DFT results

At the r2SCAN level, orthorhombic FeGaO3 shows a TC of 326 K. Experimentally, it has a Curie temperature of 260 K.

According to r2SCAN, BaSrNiO4 (space group I4mm) has a TC of 332 K.

At the r2SCAN level, Sr2MgPtO6 (space group R-3) shows a TC of 104 K.

At the r2SCAN+U level, KEuPO4 (space group Pnma) shows a TC of 1.4 K, a molecular-field ordering temperature of 2.1 K, a Weiss constant θ of 2.1 K, a width of the magnon spectrum of 0.26 meV, a Dsw of 0.53 meV Å² and an exchange constant A of 0.02 pJ/m.

According to r2SCAN, Bi2ZnRhO6 (space group R3) has a TC of 136 K, a Dsw of 278 meV Å² and an exchange constant A of 0.86 pJ/m.

At the r2SCAN level, Ba4ScRe2O12 (space group R-3m) shows a TC of 118 K.

According to r2SCAN, AgMnO3 (space group Cmmm) has a TC of 331 K, a molecular-field ordering temperature of 378 K, a Weiss constant θ of 378 K, a width of the magnon spectrum of 118 meV, a Dsw of 439 meV Å² and an exchange constant A of 7.2 pJ/m.

At the r2SCAN level, Ti4MnSb2 (space group I4/mcm) shows a TC of 494 K.

According to r2SCAN+U, CrMoO4 (space group Cmmm) has a TC of 178 K, a Weiss constant θ of 159 K, a Dsw of 91 meV Å² and an exchange constant A of 2.3 pJ/m.

According to r2SCAN, CaNiAs (space group P63/mmc) has a TC of 42 K, a molecular-field ordering temperature of 51 K and a Weiss constant θ of 51 K.

At the r2SCAN level, TaCoRuSn (space group F-43m) shows a TC of 267 K, a molecular-field ordering temperature of 327 K, a Weiss constant θ of 210 K, a width of the magnon spectrum of 534 meV, a Dsw of 410 meV Å² and an exchange constant A of 5.3 pJ/m.